With rev-vdW-DF2, we obtain for NH3 adsorbate on Ni2Al3(10-11), Al-terminated a shortest bond from adsorbate N to surface Al of 2.07 Å and a N-H bond length within the adsorbate of 1.03 Å.
Calculations on atomic N adsorbed on fluorinated α-Al2O3(0001), with 5.1 terminal F and 5.1 bridging F per nm² (coverage 0.73 per nm²) with r2SCAN+rVV10 (remark: a bond of the surface opens) yield a shortest bond from adsorbate N to surface Al of 1.89 Å and a shortest bond from adsorbate N to surface O of 1.45 Å.